DFT results

tetragonal Zr2Sn (space group P4/nmm, #129)
functional: r2SCAN
theoretical band gap: 0.0 eV

monoclinic Sc6AsP2Sb3 (space group C2/m, #12), (010) in-plane biaxial strain of -1%
functional: r2SCAN+SOC
density of states within about 0.4 eV of the Fermi level: 0.194 states/eV per atom

hexagonal BaMn4O7 (space group P6_3/m, #176)
functional: PBEsol
remark: not the ground state; without LO-TO splitting
highest zone-center phonon frequency: 582 cm-1

trigonal MgHg2Zn3Te6 (space group P3m1, #156)
functional: HSE06
mean electron effective mass: 0.09 m_e